Crystal; Case; Theory; Remark; Energy of the heaped or upright form relative to the flat-lying form [eV]
1T-SnS2-monolayer-supported Ag3 cluster; unreacted with the surface; rev-vdW-DF2; the same calculation in r2SCAN+rVV10 missed its lab check; -0.39
Mn6/Pt(111); unreacted with the surface; RPBE; the same calculation in r2SCAN+rVV10 missed its lab check; 1.49
Ni_2 cluster on the clean RuO2(110) surface; unreacted with the surface; r2SCAN+rVV10; "this method missed its lab check; rests on an intact structure that is metastable against reacting with the surface; the slab's magnetism may be an artefact"; 2.29
a 4-atom Nb cluster on Al(111); unreacted with the surface; RPBE; "the same calculation in r2SCAN+rVV10 missed its lab check; rests on an intact structure that is metastable against reacting with the surface"; 0.78
6-atom Au nanocluster on a bare rutile TiO2(110) support; unreacted with the surface; r2SCAN+rVV10; "this method missed its lab check; depends on the slab's thickness"; -0.11
a 6-atom Sn cluster on bare ZrN(100); unreacted with the surface; DFT (PBEsol); "the same calculation in r2SCAN+rVV10 missed its lab check; the flat form isn't level"; 0.06
1T-PtSe2-monolayer-supported Au6 cluster; unreacted with the surface; DFT (PBEsol); "the same calculation in r2SCAN+rVV10 missed its lab check; the flat form isn't level"; -0.01
5-atom Mg cluster adsorbed on H-passivated Si(100)-2×1, one H bonded to every dimer atom; unreacted with the surface; r2SCAN+rVV10; "this method missed its lab check; a lower flat form between the capping groups may have been missed; a larger cell may hold a lower, longer shape; rests on an intact structure that is metastable against reacting with the surface; the flat form isn't level"; -0.51
Fe_4 cluster on the clean RuAl(110) surface; unreacted with the surface; r2SCAN+rVV10; "this method missed its lab check; the program warned about an electronic state; the slab's magnetism may be an artefact"; 1.46
4-atom Zn cluster on bare distorted cubic TaN(100); unreacted with the surface; DFT (PBEsol); "the same calculation in r2SCAN+rVV10 missed its lab check; a soft, vacancy-free slab, unlike the real crystal"; 0.49
a 4-atom Bi cluster on bare wurtzite ZnO(10-10); unreacted with the surface; HSE06+D3(BJ)//r2SCAN+rVV10; the same calculation in r2SCAN+rVV10 missed its lab check; 0.22
Mg_6 adsorbed on pristine β-Si3N4(0001); unreacted with the surface; rev-vdW-DF2; "the same calculation in r2SCAN+rVV10 missed its lab check; an atom lies within the surface; the surface is metastable, as it has a lower form; the flat form isn't level"; 0.86